Computed values

Q: What does r²SCAN+SOC give for a gallium-on-indium substitution in Sr2Cu3InGe4 (P-4m2) (1 in 4)?
A: The density of states within about 0.4 eV of the Fermi energy is 0.308 states/eV per atom.

Task: estimate the SOGGA result for a vanadium-on-manganese substitution in dimanganese boride (I4/mcm) (1 in 16).
Answer: density of states within about 0.4 eV of the Fermi energy 0.945 states/eV per atom

Task: estimate the BEEF-vdW result for Y2ZrN3 (I4/mmm).
Answer: density of states within about 0.4 eV of the Fermi energy 0.195 states/eV per atom

Task: estimate the DFT-LDA result for Pb substituting for Bi (12-fold site) in Ba2GaBi5 (I4mm) (1 in 20) (remark: doubtful).
Answer: density of states within about 0.4 eV of the Fermi energy 0.478 states/eV per atom